DFT results

## orthorhombic Ge2Se3S(101) surface in I212121, orthorhombic
r²SCAN+rVV10 results
remark: about 1.1 eV less on a face of like energy
semilocal ionisation energy: 6.34 eV
semilocal electron affinity: 5.26 eV